Calculated properties

compound & system & method & remark & ⁶⁷Zn quadrupolar coupling constant C_Q [MHz] \\
\hline
amorphous In-Zn mixed oxide with a molar In-to-Zn ratio of 5:1 & Zn atom (bonded to 4 O; 3.72 Å from the defect) at an O vacancy holding one H (charge +1; as H on metal; the missing O was bonded to 4 In; nearest metals In at 2.0 Å, In at 2.3 Å, In at 2.5 Å, In at 2.9 Å and Zn at 3.4 Å) & HSE06 on r2SCAN geometries & such values missed their lab check; a learned potential made the glass & -23.2 \\